First-principles data

| formula | space group | method | result |
|---|---|---|---|
| Bi4Po2O9Br2 | P4mm | r²SCAN+rVV10 | shortest Po–O bond length 1.99 Å; shortest Bi–O bond length 2.22 Å; shortest Bi–Br bond length 3.40 Å |
| DyCo4B4 | P42/nmc | r2SCAN | shortest B–B bond length 1.75 Å; shortest Co–B bond length 2.04 Å; shortest Dy–Co bond length 2.81 Å |
| Na2SrU2O7 | I4/mmm | r²SCAN+U | shortest U–O bond length 2.03 Å; shortest Na–O bond length 2.33 Å; shortest Sr–O bond length 2.85 Å |
| Sc3TiRh4 | P4/mmm | r2SCAN | shortest Ti–Rh bond length 2.68 Å; shortest Sc–Rh bond length 2.75 Å |